formula; symmetry; system; method; remark; result
p(2×2) asymmetric-dimer phase of clean Si0.5Ge0.5(100); -; C atom (bonded to 3 C) of intact adsorbed Ru(EtCp)2, coverage 0.82 per nm²; r2SCAN+rVV10; "one random arrangement of the alloy; partly dissociated, with a bond stretched by over 18%"; "minimum bond distance r_min(C–C) 1.37 Å; maximum C–C bond length 1.49 Å; Δz above the uppermost heavy atom of the adsorbate-free surface 2.3 Å"
extra Mo atom in densified amorphous SiO2; -; charge 0, mean over cells' lowest sites; r2SCAN meta-GGA; the glass is a bond-switching model; "Bader charge on the Mo atom 1.04 e; M_tot 4 μ_B"
amorphous Ga-Zn oxide (Ga:Zn = 1:1); -; "Ga atom (bonded to 4 O; 3.13 Å from the defect) at an O vacancy holding two H (charge 0; as two H on metals; the missing O was bonded to 2 Ga and 1 Zn; nearest metals Ga at 1.7 Å, Ga at 2.0 Å, Zn at 2.4 Å, Zn at 3.0 Å and Zn at 3.3 Å)"; r2SCAN meta-GGA; "such values missed their lab check; a learned potential made the glass"; "quadrupole interaction constant C_Q of the ⁷¹Ga nucleus -11.2 MHz; electric-field-gradient (EFG) asymmetry η 0.73"
Si(100)-(2×1) surface with all dimers doubly occupied by Cl (one per dimer atom); -; one impact of a neutral 25 eV H atom, incident along the normal, aimed at a point 0.1 Å from the highest Si atom, on a line that passes 0.75 Å from Cl 1.9 Å above the top and 0.10 Å from Si at the top, slab at 0 K, at the moment of the greatest force on the projectile; r2SCAN molecular dynamics; "the slab is thin for this impact; one trajectory, not a mean"; projectile depth below the topmost host atom (negative if above) -0.12 Å
bare cubic TaN(100), distorted; -; "surface Ta atom (bonded to 5 N, and to Cl of the adsorbate; 0.5 Å below the adsorbate-free surface's top heavy atom; one of 4 alike) beside reacted GeCl4 (split into Cl2Ge (on Ta) and 2 × Cl (on Ta)), coverage 0.65 per nm²"; RPBE ΔSCF on r2SCAN+rVV10 geometries; "its lab check passed, but had no case like this; the thin slab distorts; the surface is metastable, as it has a lower form; the slab is probably too thin, so it may be 0.4 eV off; its calibration, in a metal, may not carry over; other products may be lower"; BE(Ta 4f7/2) relative to the Fermi edge with single-line experimental calibration 23.92 eV
amorphous indium-gallium oxide (1:2 In:Ga); -; "O atom (bonded to 1 In and 2 Ga; 3.16 Å from the defect) at an O vacancy (charge 0; the missing O was bonded to 2 In and 1 Ga; nearest metals Ga at 1.4 Å, In at 2.1 Å, In at 2.5 Å, Ga at 2.9 Å and Ga at 3.3 Å)"; r2SCAN meta-GGA; "such values missed their lab check; a learned potential made the glass"; "nuclear quadrupole coupling constant C_Q of ¹⁷O 5.77 MHz; electric-field-gradient (EFG) asymmetry η 0.73"
ordered GeSe0.75S0.25; P-1, No. 2; Sn dopant on a S site, an ordered alloy; G0W0@r2SCAN + r2SCAN+rVV10 relaxation energies; "a charge may not be stable; not converged with the cell's size; not checked against measurements"; trap level E_t − E_v (+4/+2) 0.15 eV
tetragonal (P42/nmc) Hf0.5Zr0.5O2 with Gd on 12.5% of the cation sites, Si on 6.25% of the cation sites and compensating vacancies on 3.12% of the O sites; -; stress-free, one quasi-random Hf13Zr13Gd4Si2O62 cell; r2SCAN+rVV10; the tetragonal cell is distorted, and is tetragonal only on average; "crystallographic density 8.005 g/cm3; effective IR-active phonon frequency 255 1/cm"
ZrSi2; Cmcm, No. 63; Os dopant on a Zr site, rich limits set by the pure elements or spontaneous vacancies, ignoring other compounds; RPBE on r2SCAN geometries; not checked against measurements; "solution energy of Os under Zr-rich conditions, relative to bulk Os 2.95 eV; solution energy of Os under Si-rich conditions, relative to bulk Os 1.29 eV"
[CrO3(C2H5NO2)] in water; -; "tetrahedral, singlet, ligand bound by 1 carboxyl O, protonated at amine N; ligand, in any protonation state: glycinate"; ωB97M-V/SMD//B3LYP-D4 with no outer waters; -; "HOMO energy -10.847 eV; orbital energy of the possibly diffuse LUMO -0.821 eV; ΔG_solv (implicit solvent) -188.4 kJ/mol; total dipole μ_tot 17.42 D"
HCOOH adsorbed on chlorinated m-HfO2(-111) (2.3 nm⁻² terminal Cl, 6.9 nm⁻² bridging Cl); -; coverage 0.76 per nm², intact; rev-vdW-DF2//r2SCAN+rVV10; not checked against measurements; E_slab+ads − E_slab − E_ads,free -0.39 eV
(101)-oriented α-cristobalite SiO2 with a single-silanol surface concentration of 4.9 × 10¹⁴ cm⁻²; -; "O atom (in C9H24N3O3Zr; bonded to O and C; accepting 2 H bonds from O) of the adsorbed product of the step O-Zr(NEtMe)3* + O3 → O-Zr(NEtMe)2(NMeCHMe-OOOH)* (earlier: Zr(NEtMe)4 binds at O-H and loses NEtMe as HNEtMe), coverage 0.61 per nm²"; r2SCAN ΔSCF on r2SCAN+rVV10 geometries; "its lab check passed, but had no case like this; the product may have lower forms"; initial-state term of ΔE_B(O 1s) relative to the substrate line 1.66 eV
InGaZnO4; P2/m, No. 10; defect pair of a missing Ga atom and a Si dopant on a Ga site, with its cations ordered, net spin 1 μB at charge -1 and 0 μB at charge -2, in a metastable form at charge -1; HSE06 hybrid DFT; "one charge is never the lowest (negative U); such energies were too low in their lab check"; "vertical luminescence energy for conduction-band electron capture, initial defect charge -1 0.52 eV; E_abs for electron photoemission to the conduction band from q = -2 (vertical) 2.44 eV; vertical luminescence energy for valence-band hole capture, initial defect charge -2 0.58 eV; vertical photoionisation energy for hole release from charge state -1 2.50 eV"
Ce(Hf) substitutional point defect at the 180° domain wall with (010) wall plane in FE orthorhombic Pca2_1 Hf0.5Zr0.5O2; -; with the tetragonal pattern kept and the polar layers in register, cations ordered in planes that alternate along c, charge 0, defect at (0, 0, 0) of the non-polar parent's cell, one defect per 53 Å² of wall, wall moving with oxygen staying in its cation tetrahedron; HSE06 on r2SCAN+rVV10 geometries; not checked against measurements; energy barrier for moving the defect-free domain wall over the same wall area 0.145 eV
3C-SiC; -; Mg dopant on a Si site, 3C polytype, charge 0, spin 1, about C3v symmetry, nucleus: Si with 4 C at 1.89 Å, 3.43 Å from the atom with the most spin, mean of 3 alike; r2SCAN on HSE06 geometries; -; site spin magnetisation (Voronoi-cell integration) -0.001 electrons
zinc-blende InP; -; defect pair of a Se dopant on a P site and a Cd dopant on an In site, charge 0, atom: Se with 3 In at 2.68 Å and 1 Cd at 2.77 Å, part of the defect; r2SCAN meta-GGA; -; ground-state Bader charge of Se -0.77 e